Calculated properties

According to hybrid DFT (HSE06), In3Ir2 [P-3m1] has a formation energy of -0.24 eV/atom.
According to rVV10, Pt3S4SeTe [R3] has a formation energy of -0.41 eV/atom.
According to r2SCAN+D3(BJ)-ATM, AgNb3O8 [C2/c] (remark: doubtful: it includes the strain energy of another functional's geometry) has a formation energy of -2.56 eV/atom.
At the hybrid DFT (HSE06) level, AlAu4Sc [F-43m] shows a formation energy of -0.26 eV/atom.
According to PET-OMAD-S (machine-learned potential), Be3Hg2ZnS6 [P3m1] has a formation energy of -0.64 eV/atom.
At the hybrid DFT (HSE06) level, Ga2In2N5Sc [R3m] shows a formation energy of -0.46 eV/atom.
At the r2SCAN+rVV10 level, CuGaPt2 [P4/mmm] shows a formation energy of -0.52 eV/atom.
According to rVV10, Se5TeTi3 [P3m1] has a formation energy of -1.01 eV/atom.